Calculated properties

Q: What does PBE give for rhombohedral Mg$_3$ZnO$_4$ (No. 166) (under uniaxial strain of +0.5% in the [11$\bar{2}$0] direction)?
A: The c is 29.54 Å, the volumetric mass density is 4.292 g/cc, the average nearest-neighbor distance is 2.125 Å, the shortest Zn–neighbor distance in the first coordination shell is 2.155 Å, the longest center-to-vertex distance in the Zn coordination polyhedron is 2.170 Å and the mean lateral strain ε$_{lat}$ is -0.111 %.